DFT results

Fe6Co4PdNi (P4mm) was studied in AM05, where its average DOS within approximately ±0.4 eV of the Fermi level equals 0.959 states/eV per atom, its electron spin polarization in an energy window around EF equals -66.26 % and its maximum site-projected spin moment equals 2.803 μB.

Within SOGGA, a neutral monovacancy (VAu) in Au (R-3m) (27-atom host supercell) (remark: doubtful) is found to have an average DOS within approximately ±0.4 eV of the Fermi level of 0.267 states/eV per atom.

Within hybrid DFT (HSE06), a neutral silver antisite on the gold site (AgAu) (next to 8 Ag and 4 Au) in Au3Ag2 (P4/m) (30-atom host supercell) is found to have an average DOS within approximately ±0.4 eV of the Fermi level of 0.221 states/eV per atom.

NiSeS (P213) was studied in MVS, where its average DOS within approximately ±0.4 eV of the Fermi level equals 0.727 states/eV per atom.

Within DFT (r2SCAN), As substituting for Si (site 3 of 3) in Sc2CoPt3Si4 (P-4m2) (1 in 16) is found to have an average DOS within approximately ±0.4 eV of the Fermi level of 0.440 states/eV per atom.

Within GAM, V5B2Ge (Fmmm) is found to have an average DOS within approximately ±0.4 eV of the Fermi level of 0.457 states/eV per atom.

Within DFT (r2SCAN), Zr3Ga5 (Cmcm) is found to have an average DOS within approximately ±0.4 eV of the Fermi level of 0.350 states/eV per atom.

Within DFT (r2SCAN), gallium substituting for magnesium (GaMg) in MgCdSSe (P4/mmm) (1 of 8 replaced) is found to have an average DOS within approximately ±0.4 eV of the Fermi level of 0.093 states/eV per atom.